First-principles data

According to DFT (r2SCAN), the Ni3Cu2Al5(110) surface [P4/mmm] (6.2 Å thick layer) has a D(E) averaged from about 0.2 eV below to about 0.2 eV above EF of 0.441 states/eV per atom.